Calculated properties

Task: estimate the hybrid DFT (HSE06) result for a Si atom (bonded to 3 Si at 2.31 to 2.33 Å; 0.9 Å from the defect's centre; 2.6 Å into the Si from the interface) at a regular Si-Si bond with added H (charge 0; spin moment 1 μB; 1.8 Å into the Si from the interface) in a stack of SiO2 on Si(001) (model 2) (remark: one small model of the interface; atoms move off their sites; the passivant doesn't stay bonded at the defect; the named bond stays whole, and another breaks).
Answer: IAO atomic charge of silicon in the electronic ground state -0.11 e

Q: What does hybrid DFT (HSE06) give for a Si atom (bonded to 1 O at 1.64 Å and 3 C at 1.85 to 1.91 Å; 1.8 Å from the defect's centre; 0.1 Å into the 4H-SiC from the interface) at a C dangling bond (backed by three Si) (charge 0; spin moment 1 μB; 0.4 Å into the 4H-SiC from the interface) in a stack of SiO<sub>2</sub> on a 4H-SiC(1-100) substrate (remark: one small model of the interface)?
A: The IAO atomic charge of silicon in the electronic ground state is 1.31 e.